Simulation summary

At the DFT (r2SCAN) level, NdNiAl4Ge2 (R-3m, #166) shows a bulk elastic modulus of 92 GPa.
According to DFT (r2SCAN), CrV3N4 (P-6m2, #187) has a formation energy from the elements of -1.2 eV atom⁻¹.
At the r2SCAN+rVV10 level, MgGaTeI2 (R3m, #160) shows a formation energy from the elements of -0.9 eV atom⁻¹.
At the DFT (PBEsol) level, ZnGa5P6 (Cm, #8) shows a formation energy from the elements of -0.3 eV atom⁻¹.
At the AMSET without the carriers' screening of phonons (r2SCAN's bands fitted to HSE06's, with spin-orbit coupling) level, ordered PtGe0.75Si0.25Te (R3, #146) (temperature: 300, bands: hse06, carriers: holes, doping: 19) shows a μh (AMSET, 300 K) of 1197 cm2/V·s, a hole mobility μh at room temperature along the second-highest-mobility axis (AMSET) of 1128 cm2/V·s, a POP share of the total hole scattering rate at room temperature (pure crystal) of 90 %, a 1/τ_POP (holes, pure crystal, 300 K) of 5.9 per ps, an AMSET-calculated mobility at room temperature for a hole concentration of 10¹⁹ cm⁻³ of 728 cm2/V·s and an AMSET electrical conductivity at room temperature for a hole concentration of 10¹⁹ cm⁻³ of 1166 S/cm.
According to r2SCAN+rVV10, Ca2Sn3O8 (R-3m) has a total magnetic moment per atom of 0.0 μB/atom.
At the r2SCAN+rVV10 level, InGaSe3 (Cc, #9) shows a ρ_calc of 5.19 g/cc, an energy relative to competing phases of 15 meV atom⁻¹ and a cohesive energy (E_coh) of 3.44 eV atom⁻¹.
According to DFT (r2SCAN), CaNd2YSc4Te8 (C2/m, #12) (no spin) has a volume per atom of 28 Å³/atom.
According to r2SCAN+rVV10, a (21-30) slab of BeTe (P6_3mc, #186) has a surface energy σ of 0.6 J/m².
At the DFT (r2SCAN) level, Mg3Rh4Al (I4_1/amd, #141) shows a volume per atom of 14 Å³/atom.
According to Boltzmann equation in r2SCAN, delafossite AuAlO2 (R-3m, #166) (temperature: 300) has an orientation-averaged phonon thermal conductivity at room temperature from r²SCAN Boltzmann transport calculations of 38.84 W/m·K, a lowest directional κL at room temperature (r2SCAN, phonon BTE) of 35.34 W/m·K, a lattice thermal conductivity anisotropy ratio κ_max/κ_min at room temperature (BTE, r2SCAN) of 1.15, an average phonon linewidth-to-frequency ratio at room temperature from the Boltzmann transport equation with r2SCAN of 0.79 % and a wave-like tunneling fraction of the lattice thermal conductivity at room temperature from the Boltzmann transport equation with r2SCAN of 0.39 %.
According to hybrid DFT (HSE06), stannite-type Ag2ZnSnS4 has a calculated band-gap energy of 1.3 eV.